DFT (PBE) run on Cd2In3GaO8 (R-3m), +0.8% biaxial strain in the (0001) plane finished: cell parameter a = 6.577 angstrom, cell parameter along the c axis = 15.54 angstrom, mass density = 6.565 g cm⁻³, mean distance to the closest neighbouring atom = 2.130 angstrom, shortest O nearest-neighbour distance = 2.073 angstrom, longest center-to-vertex distance in the O coordination polyhedron = 2.243 angstrom
PBE+U run on MnCo3B4O12 (R-3) finished: cell parameter a = 4.615 angstrom, cell parameter along the c axis = 28.97 angstrom
DFT (PBE) run on Zr5HfN6 (#187), -2.4% biaxial strain in the (11-20) plane finished: cell parameter a = 3.140 angstrom, cell parameter along the c axis = 16.08 angstrom, mass density = 8.537 g cm⁻³, mean distance to the closest neighbouring atom = 2.236 angstrom, shortest N nearest-neighbour distance = 2.222 angstrom, longest center-to-vertex distance in the N coordination polyhedron = 2.292 angstrom
DFT (PBEsol) run on MoTiH (#8), -2% uniaxial strain along [001] finished: cell parameter a = 4.799 angstrom, b-axis lattice constant = 3.105 angstrom, cell parameter along the c axis = 4.468 angstrom, mass density = 7.272 g cm⁻³, mean distance to the closest neighbouring atom = 1.844 angstrom, shortest Ti nearest-neighbour distance = 1.875 angstrom
DFT (r2SCAN) run on NbTaAsP (#44), -0.8% uniaxial strain along [010] finished: cell parameter a = 3.373 angstrom, b-axis lattice constant = 3.387 angstrom, cell parameter along the c axis = 11.62 angstrom, mass density = 9.499 g cm⁻³, mean distance to the closest neighbouring atom = 2.556 angstrom, shortest Ta nearest-neighbour distance = 2.557 angstrom
DFT (PBE) run on H2SnMoO6 (#148) finished: cell parameter a = 4.692 angstrom, cell parameter along the c axis = 14.32 angstrom, mass density = 5.704 g cm⁻³, mean distance to the closest neighbouring atom = 1.563 angstrom
DFT (PBE) run on TiHfSi2 (#11), +1% biaxial strain in the (100) plane finished: cell parameter a = 5.121 angstrom, b-axis lattice constant = 3.756 angstrom, cell parameter along the c axis = 6.828 angstrom, mass density = 7.145 g cm⁻³, mean distance to the closest neighbouring atom = 2.552 angstrom, shortest Si nearest-neighbour distance = 2.440 angstrom
DFT (PBE) run on Ag2NiPd (#47), +1.6% biaxial strain in the (010) plane finished: cell parameter a = 2.845 angstrom, b-axis lattice constant = 3.840 angstrom, cell parameter along the c axis = 5.682 angstrom, mass density = 10.19 g cm⁻³, mean distance to the closest neighbouring atom = 2.756 angstrom, shortest Ag nearest-neighbour distance = 2.732 angstrom
r2SCAN+rVV10 run on GeSb2S4 (#160), -1% uniaxial strain along [0001] finished: cell parameter a = 3.842 angstrom, cell parameter along the c axis = 38.02 angstrom, mass density = 4.555 g cm⁻³, mean distance to the closest neighbouring atom = 2.641 angstrom, shortest Sb nearest-neighbour distance = 2.642 angstrom, longest center-to-vertex distance in the Sb coordination polyhedron = 2.897 angstrom
DFT (PBE) run on BaSrZr2O6 (P4/mmm) finished: cell parameter a = 4.194 angstrom, cell parameter along the c axis = 8.388 angstrom, mass density = 5.664 g cm⁻³, mean distance to the closest neighbouring atom = 2.261 angstrom
DFT (PBE) run on NiPt2IrSi4 (#6), +0.75% biaxial strain in the (100) plane finished: cell parameter a = 5.409 angstrom, b-axis lattice constant = 3.563 angstrom, cell parameter along the c axis = 6.038 angstrom, mass density = 10.75 g cm⁻³, mean distance to the closest neighbouring atom = 2.402 angstrom, shortest Si nearest-neighbour distance = 2.371 angstrom
DFT (PBEsol) run on SnGeSi2O8 (#47), +0.8% uniaxial strain along [010] finished: cell parameter a = 2.860 angstrom, b-axis lattice constant = 6.314 angstrom, cell parameter along the c axis = 6.281 angstrom, mass density = 5.497 g cm⁻³, mean distance to the closest neighbouring atom = 1.844 angstrom, shortest O nearest-neighbour distance = 1.807 angstrom
DFT (PBEsol) run on Zr3HfO8 (#115), +3% biaxial strain in the (001) plane finished: cell parameter a = 3.685 angstrom, cell parameter along the c axis = 10.22 angstrom, mass density = 6.940 g cm⁻³, mean distance to the closest neighbouring atom = 2.099 angstrom, shortest O nearest-neighbour distance = 2.092 angstrom, longest center-to-vertex distance in the O coordination polyhedron = 2.102 angstrom
DFT (PBEsol) run on GeWO5 (#107) finished: cell parameter a = 5.052 angstrom, cell parameter along the c axis = 8.814 angstrom, mass density = 4.968 g cm⁻³, mean distance to the closest neighbouring atom = 1.805 angstrom, shortest Ge nearest-neighbour distance = 1.812 angstrom, longest center-to-vertex distance in the Ge coordination polyhedron = 1.812 angstrom
DFT (r2SCAN) run on SnInAg2 (#65), +2% biaxial strain in the (010) plane finished: cell parameter a = 6.304 angstrom, b-axis lattice constant = 8.502 angstrom, cell parameter along the c axis = 3.218 angstrom, mass density = 8.651 g cm⁻³, mean distance to the closest neighbouring atom = 3.097 angstrom, shortest Sn nearest-neighbour distance = 3.097 angstrom
DFT (PBEsol) run on Zn2CdO3 (#119) finished: cell parameter a = 3.317 angstrom, cell parameter along the c axis = 14.37 angstrom, mass density = 6.116 g cm⁻³, mean distance to the closest neighbouring atom = 2.015 angstrom, shortest O nearest-neighbour distance = 1.980 angstrom, longest center-to-vertex distance in the O coordination polyhedron = 2.187 angstrom